DFT results

β-germanium nitride (space group P6$_3$/m), biaxially strained by +0.5% in the (0001) plane / DFT-PBE / calculated band gap 1.63 eV
Hf$_2$TaC$_3$ (hafnium tantalum carbide) (space group P-3m1) / DFT-PBEsol / V/N 11.7 Å³ per atom